crystal & symmetry & system & functional & result \\
\hline
zinc cobaltite (ZnCo$_{2}$O$_{4}$) & Imma & NSP calculation & r²SCAN+U & density 6.26 g/cm³ \\
Ti$_{2}$GeO$_{6}$ & Ibam & - & DFT-r2SCAN & density 2.83 g/cm³; energy above competing phases 119 meV/atom; cohesive energy 6.07 eV/atom \\